Calculated properties

gaseous SiFBr2I⁺, doublet, cation of: dibromofluoroiodosilane by ωB97X-D3(BJ) → largest bromine–silicon–fluorine bond angle 115 deg, smallest Br–Si–I valence angle 85 deg, largest bromine–silicon–iodine bond angle 115 deg, angle between the Si–F and Si–I bonds 109 deg